Computed values

compound; symmetry; case; measured; theory; formation energy [eV per atom]
CaSi2; I41/amd; -; CaSi2 (C12, R-3m): formation enthalpy -151 kJ/mol (298 K); PBE; -0.37
CsRb3HgAs2; P-3m1; -; -; r²SCAN+rVV10; -0.50
BaLaTi2O6; Fm-3m; -; -; r2SCAN; -3.47
NaTl2VSe4; I-42m; -; -; r²SCAN+rVV10; -0.68
Th2GeTe2; R-3m; -; -; r²SCAN+rVV10; -1.14
LuNi4Sn; F-43m; -; -; PBE; -0.39
Rb3(OH)3·2H2O; P1; -; -; r²SCAN+rVV10; -1.34
Li4VF7; F-43m; -; -; r²SCAN+U; -3.17
V3CoB2; Pmm2; -; -; r2SCAN; -0.62
Ca5Ni2B4N6; P4mm; no spin; -; PBE; -0.93
Sr4GeAs4; P-43n; -; -; r2SCAN; -1.19
EuInBS4; I-4; -; -; r²SCAN+rVV10; -1.14